DFT results

Task: estimate the HSE result for cubic Nb-Mn-Rh-Al compound NbMnRhAl (F-43m, cubic).
Answer: theoretical E_g 0.80 eV

Task: estimate the GGA-PBEsol result for trigonal In3PAs2 (P-3m1, trigonal).
Answer: C44 42.35 GPa, VRH Poisson's ratio 0.326, longitudinal wave velocity of the polycrystalline aggregate 4.147 km/s, aggregate shear-wave velocity V_S 2.106 km/s and Θ_D (elastic) 251.4 K

Task: estimate the r²SCAN+D3(BJ) result for trigonal Hf2ZrNbS8 (hafnium zirconium niobium sulfide) (P3m1, trigonal) (-1.6% uniaxial strain parallel to [1-100]).
Answer: a 3.534 Å, lattice parameter c 23.46 Å, crystal density 5.170 g cm⁻³, ⟨d_NN⟩ 2.513 Å, shortest Zr nearest-neighbour distance 2.530 Å and distance from zirconium to the furthest atom in its first coordination sphere 2.542 Å

Task: estimate the GGA-PBEsol result for orthorhombic CsInCuSe2 (cesium indium copper selenide) (Cmme, orthorhombic).
Answer: theoretical E_g 0.00 eV